DFT results

When MnVO3 [R-3] is calculated with HSE06 hybrid DFT, the maximum atom-resolved spin moment is 4.041 Bohr magnetons.